Computed values

crystal  space group  system  functional  remark  result
cubic Mg3CdTe4  P-43m  arsenic interstitial (As_i), an ordered alloy  r2SCAN+rVV10  -  r_min(As–Cd), charge state q = +1 2.56 Å; r_min(As–Te), charge state q = 0 2.54 Å; r_min(As–Cd), charge state q = -1 2.55 Å
gaseous SiMeBr  -  name: bromo(methyl)silicon  binary-encounter-Bethe (BEB) theory on G0W0 levels//ωB97X-D3(BJ)  not checked against measurements  electron energy at which the ionization cross section peaks 60 eV
SiHF3(ads) → SiHF2(ads) + F(ads) on CoSi2(110) with mixed Co/Si termination  -  -  RPBE//rev-vdW-DF2  not checked against measurements  energy change of the surface reaction, each species adsorbed on its own -0.11 eV
Ni substituting for Al at the Σ5 (310)[001] symmetric tilt grain boundary in θ-CuAl2  -  1.1 solute atoms per nm²  LAK + Landauer transport  the same calculation in r2SCAN missed its lab check on pure metals' clean boundaries; may include another fault beside the boundary; may not be converged  Δγ_GB (specific resistance change from the clean GB) 0.069 fΩ m²; areal resistance 0.593 fΩ m²; mean electron reflectivity 35.1 %; Landauer conductance per unit cross-sectional area 0.5908 ×10¹⁵ S/m²
NH2- and H-covered (10-10) face of GaN (one NH2 on each topmost gallium, one H on each topmost nitrogen)  -  etch step *Ga + *NH2 + HF(g) → *Ga-F + NH3(g) (HF turning NH2 into NH3; once the site has reacted with 1 HF), 0.99 nm² cell  HSE06-D3(BJ)//r2SCAN+rVV10  not checked against measurements; a barrierless path may exist; a higher saddle may lie on the way; a lower path may exist; the saddle covers only a later part of the step; the saddle covers only part of the step; the saddle may be that of another motion  reverse activation energy relative to the adsorbed products 1.27 eV
amorphous In-Ga-Zn oxide (In:Ga:Zn = 1:1:4)  -  Zn atom (bonded to 3 O; to 4 O without the defect; 1.76 Å from the defect) at an O vacancy holding one H (charge -1; as H on metal; the missing O was bonded to 1 In and 2 Zn; nearest metals Zn at 1.6 Å, Zn at 1.8 Å, In at 1.8 Å, Zn at 2.8 Å and In at 2.9 Å)  LAK on r2SCAN geometries  such values missed their lab check; a learned potential made the glass; metals trap two of the electrons, and in HSE06 such forms are almost never as stable as charge +1  ⁶⁷Zn quadrupolar coupling constant C_Q 18.4 MHz
(0001) face of ruthenium with 25% of its hcp hollows filled by oxygen in a 2×2 superstructure  -  O atom (in C12H9Co2O6; bonded to C; O-C 1.18 Å) of reacted dicobalt hexacarbonyl tert-butylacetylene (split into C12H9Co2O6 (on O and Ru) and H (on Ru)), coverage 0.57 per nm²  r2SCAN ΔSCF on r2SCAN+rVV10 geometries  its lab check passed, but had no case like this; other products may be lower  binding energy of the O 1s photoemission line (zero at the Fermi level, calibrated using one measured line) 531.10 eV
CH3OH* → CH2OH* + H* on Rh(111) precovered with 11.9 O/nm²  -  1.01 nm² cell  r2SCAN+rVV10//rev-vdW-DF2  the same calculation in rev-vdW-DF2 missed its lab check on clean surfaces' barriers; the barrier may be too high, as the path starts above the reactants' lowest state; any barrier to entering the layer is left out; the slab's lower magnetic state isn't used  E_TS relative to the gas-phase reactant 0.06 eV
zinc-blende gallium monoarsenide  -  iron interstitial (Fe_i), charge +2, spin 2, about C3v symmetry, nucleus: Ga with 4 As at 2.43 to 2.52 Å and 1 Fe at 3.00 Å, 3.0 Å from the atom with the most spin, mean of 3 alike  HSE06 hybrid DFT  the isotropic part lacks core polarization  smallest-magnitude principal value of the ⁶⁹Ga hyperfine tensor 4.44 MHz; intermediate-magnitude principal value of the ⁶⁹Ga hyperfine tensor 4.58 MHz; largest-magnitude principal value of the ⁶⁹Ga hyperfine tensor 5.16 MHz
cubic wolfram  Pm-3n  P at a vacancy trap site, the lowest of the inequivalent W sites, P next to 10 W, including the vacancy's formation, P taken from P2 gas  PBEsol on rescaled r2SCAN geometries  not checked against measurements  solution energy without ZPE correction -0.45 eV; heat of solution with the ZPE correction calculated in r2SCAN -0.43 eV
amino-functionalized (001) facet of monoclinic-phase HfO2, carrying 3.8 NH2 bridges and 3.8 OH bridges per nm²  -  surface N atom (bonded to 2 H and Hf, and to O of the adsorbate; 0.6 Å above the adsorbate-free surface's top heavy atom) beside adsorbed atomic O, coverage 0.95 per nm²  r2SCAN on r2SCAN+rVV10 geometries  the surface is metastable, as it has a lower form; at best metastable, as a reacted form is lower; a bond of the surface opens  ground-state QTAIM charge of N -0.76 e; QTAIM charge of N in the presence of the core hole, including the hole's charge -0.85 e
trigonal divanadium nitride  P-31m  migration of the lithium interstitial  r2SCAN meta-GGA  -  net atomic charge of Li from Bader analysis, lowest-energy state 0.74 e; local magnetic moment on Li in the most stable configuration 0 μ_B; defect-induced volume change upon relaxation, lowest-energy state 5.5 Å3; closest Li-V contact in the lowest-energy structure 2.17 Å; closest Li-N contact in the lowest-energy structure 2.17 Å
bare Ni(111)  -  ordered monolayer of the thiol C6HF5S (R-SH → RS* + ½ H2, R = pentafluorophenyl), 3.85 molecules per nm², 2 per cell  rev-vdW-DF2  this kind of calculation missed its lab check  molecular layer thickness, taken as the vertical distance from the uncoated surface's top atom to the layer's top atom, H not counted 7.3 Å
hydroxylated monoclinic ZrO2(-111), with 4.5 bridging OH per nm²  -  C atom (bonded to H, O and 2 C) of intact adsorbed AlMe2(OiPr), coverage 0.75 per nm²  PBEsol ΔSCF on r2SCAN+rVV10 geometries  not checked against measurements; a bond of the surface opens  C 1s CLS (zero at C attached to H, O and 2 C in gas-phase Me2AlOiPr) -0.96 eV
Si(100)-2×1 with the dangling bond of every dimer atom saturated by one F  -  etch step (*Si)2SiF2 + Cl2(g) → (*Si)SiClF2 + *SiCl (Cl2 breaking the Si-Si back bond; once the site has reacted with 1 F2), 1.18 nm² cell  rev-vdW-DF2//r2SCAN+rVV10  r2SCAN+rVV10 missed its lab check on barriers; a lower path may exist; for an etchant aimed at that atom, though a free one may go elsewhere; the molecule's second half may instead land elsewhere or escape  ΔE‡_rev 2.60 eV
α-quartz SiO2  P3221  C on O's site next to interstitial Li, charge 0, spin 1/2, about C1 symmetry, nucleus: O with 2 Si at 1.61 to 1.62 Å, 2.8 Å from the atom with the most spin  DD-PBE0 on HSE06 geometries  -  ¹⁷O isotropic hyperfine coupling constant -4.62 MHz; anisotropic part b of the ¹⁷O hyperfine interaction (A∥ = a_iso + 2b) -4.48 MHz; ¹⁷O nuclear quadrupole coupling e²Qq/h -5.35 MHz; atomic spin population (Voronoi partitioning) 0.024 electrons
a free film of α-PbO2-type (Pbcn) GeO2  -  with water at a chemical potential of -1.0 eV from a free molecule's energy at 0 K, from bulk and surface energies alone  r2SCAN on r2SCAN+rVV10 geometries  the same calculation in r2SCAN+rVV10 missed its lab check; rough under about 2 nm  thickness below which it is more stable than the rutile (P42/mnm) phase (at that phase's density) 0.63 nm
Sr-substituted wurtzite Zn0.67Mg0.33O (16.7% cation-site substitution)  -  stress-free, one quasi-random Zn24Mg16Sr8O48 cell  GGA-PBEsol  not checked against measurements  longitudinal acoustic velocity along c (open circuit) 6.16 km/s
β-Si3N4(0001) with 6.0 NH2 and 6.0 NH per nm²  -  reaction Ga-N-H* + TiCl4 → Ga-N-TiCl3* + HCl (next cycle's ligand exchange; following N-H* + GaMe3 → N-GaMe2* + CH4 and then N-GaMe2* + NH3 → N-GaMe(NH2)* + CH4 and then N-GaMe(NH2)* + NH3 → N-Ga(NH2)2* + CH4; the grafted Ga is bonded to one N and one NH2 of the surface), 1.50 nm² cell  r2SCAN+rVV10  -  vacuum-aligned highest occupied eigenvalue of the initial slab -4.49 eV; position of the initial slab's lowest empty electronic state relative to E_vac -0.75 eV; highest occupied level of the slab relative to the vacuum level after the reaction and removal of any gaseous product -5.72 eV; vacuum-aligned lowest empty level of the slab after reaction and purge of any gaseous product -3.43 eV
the reaction chd* → cyclo[CH2CHCHCHCHCH]* + H* on Mo(110) precovered with 2.3 (EtCp) per nm²  -  1.75 nm² cell, chd: 1,3-cyclohexadiene  rev-vdW-DF2  -  C–H distance in the transition state, breaking bond 1.52 Å; TS imaginary mode frequency with a frozen slab (absolute value) 917 cm-1; net Bader charge of the adsorbate at the transition state -1.18 e; zero-point energy contribution to the forward activation barrier -0.15 eV
arsenic vacancy near the interface between Al2O3 and Ga-terminated GaAs(001)  -  4.7 Å into the GaAs from interface 1, the upper cation-terminated (001) face of GaAs against Al2O3, at a site bonded to 4 Ga  HISS  one site in one model; the defect moves or rebonds away from this site; the same calculation in HSE06 missed its lab check  (-1/-3) charge transition level above the VBM of GaAs 1.01 eV
Si dangling bond (backed by three C) with added O near the interface of nitrided SiO2 on the polar faces of 4H-SiC  -  0.7 Å into the 4H-SiC from interface 1, the Si face, (0001), of 4H-SiC against nitrided SiO2  r2SCAN meta-GGA  one site in one model; one charge is only metastable; a lower structure may be missing; the passivant also bonds to other atoms; the same calculation in HSE06 missed its lab check  (0/-1) charge transition level above the VBM of 4H-SiC -0.66 eV
wurtzite beryllium monoxide  -  migration of the ruthenium interstitial, path: the lowest for long-range travel within one plane, charge +1  HSE06 hybrid DFT  a rival form or path lies close; the supercell may bias an open shell's anisotropy; not checked against measurements  dE_m/dε for in-plane biaxial strain, (001) plane (ε > 0 in tension) -85 meV/%; lowest (signed) strain coefficient of the migration energy among orientations, under uniaxial tension along [100] -109 meV/%; largest (most positive) strain coefficient of the migration energy among orientations, under uniaxial tension along [100] 14 meV/%
cubic beryllium selenide  F-43m  in tension along [100], other stresses relaxed  r2SCAN meta-GGA  -  volume strain ε_V in tension at ε = 15% 8.4 %; volume strain ε_V in tension at ε = 17.5% 10.1 %; volume strain ε_V in tension at ε = 20% 12.0 %; volume strain ε_V in tension at ε = 22.5% 13.9 %; volume strain ε_V in tension at ε = 25% 16.0 %; volume strain ε_V in tension at ε = 27.5% 18.1 %
CH3CH(ads) → CH3(ads) + CH(ads) on NiAl(100) with Al termination  -  -  harmonic transition-state theory on RPBE//rev-vdW-DF2  -  decadic logarithm of the forward rate coefficient in s⁻¹ at 200 °C -7.0; decadic logarithm of the forward rate coefficient in s⁻¹ at 300 °C -3.4; decadic logarithm of the forward rate coefficient in s⁻¹ at 400 °C -0.9; log10 of the reverse rate constant in s⁻¹ at 300 °C, per site at unit coverages -9.0
tetragonal moly disilicide  I4/mmm  0.2 at.% excess Mo  RPBE + transition-state theory with r2SCAN vibrations  the same calculation in r2SCAN missed its lab check on diffusion in compounds; may not be converged with the cell's size; a lower path may exist  E_a(Si, ∥ c, 300 °C) for net transport, non-tracer 1.94 eV; log10 D_Si (cm²/s) at 100 °C, ∥ c, net transport, not tracer -28.1; log10 D_Si (cm²/s) at 300 °C, ∥ c, net transport, not tracer -19.0; log10 D_Si (cm²/s) at 400 °C, ∥ c, net transport, not tracer -16.5
amorphous mixed oxide of indium, gallium and zinc in the atomic proportions 5:1:3  -  Zn atom (bonded to 5 O; to 4 O without the defect; 3.18 Å from the defect) at interstitial H (charge -1; as a hydroxyl; nearest metals Zn at 2.5 Å, Zn at 2.8 Å, In at 2.8 Å, In at 2.8 Å and Zn at 2.8 Å)  HSE06 on r2SCAN geometries  such values missed their lab check; a learned potential made the glass; it may ionize in a larger cell; metals trap two of the electrons, and in HSE06 such forms are almost never as stable as charge +1; includes a lasting rearrangement of the glass; the sign means little, as η is near 1  ⁶⁷Zn quadrupolar coupling constant C_Q -24.2 MHz
amorphous gallium-zinc oxide (1:5 Ga:Zn)  -  O atom (bonded to 1 Ga and 2 Zn; 3.31 Å from the defect) at an O vacancy holding one H (charge -1; as H on metal; the missing O was bonded to 4 Zn; nearest metals Zn at 1.6 Å, Zn at 1.7 Å, Zn at 1.7 Å, Zn at 2.2 Å and Zn at 3.5 Å)  r2SCAN meta-GGA  not checked against measurements; a learned potential made the glass; metals trap two of the electrons, and in HSE06 such forms are almost never as stable as charge +1; without the cell's charged background, about 0.2 eV higher per unit of positive charge; with the core hole its sign may differ  O 1s binding energy shift in the initial-state approximation, relative to the O mean in the pristine film -0.04 eV; O 1s binding energy shift in the initial-state approximation, relative to the same atom without the defect 0.14 eV
gas-phase formation of RhH3 and HCl from RhH2Cl and H2 by protonolysis  -  -  collision-limit rate theory on ωB97M-V//ωB97X-D3(BJ)  this method missed its lab check on rates; no saddle was found, and the real rate may be far lower  log10 of an upper limit on the rate constant (cm³ molecule⁻¹ s⁻¹) at 100 °C in the high-pressure limit -12.3; log10 of an upper limit on the rate constant (cm³ molecule⁻¹ s⁻¹) at 200 °C in the high-pressure limit -11.6; log10 of an upper limit on the rate constant (cm³ molecule⁻¹ s⁻¹) at 300 °C in the high-pressure limit -11.1; log10 of an upper limit on the rate constant (cm³ molecule⁻¹ s⁻¹) at 400 °C in the high-pressure limit -10.8
Mn in fcc Ir (at the Σ3 (111)[1-10] coherent twin STGB)  -  1.3 solute atoms per nm²  GGA-PBEsol  the same calculation in r2SCAN missed its lab check  segregation energy at the most stable site, relative to the most stable site in bulk Ir (negative = bound) -0.10 eV
gaseous MoClF3  -  -  ωB97M-V//ωB97X-D3(BJ)  the singlet is spin-contaminated, so the true gap may be twice this  singlet energy relative to the triplet 37.1 kJ mol⁻¹
gas-phase dissociative electron attachment e⁻ + FeCp(NH2) → FeCp⁻ + NH2  -  -  CCSD(T)//ωB97X-D3(BJ)  not checked against measurements  thermochemical threshold at 0 K 2.91 eV